According to r²SCAN on HSE06 geometries, an O-site vacancy in baddeleyite-type hafnia (charge +1, spin 1/2, on the O site with 3 Hf at a mean 2.08 Å, about C1 symmetry, nucleus: Hf with 6 O at 2.03 to 2.22 Å, with the most spin) (remark: hardly checked against measurements for such a metal; the orbital term is left out, and may be large; the isotropic part lacks core polarization) has a ¹⁷⁷Hf isotropic hyperfine parameter a_iso of 146 MHz and a ¹⁷⁷Hf anisotropic hyperfine parameter b (A∥ = a + 2b) of 11.9 MHz.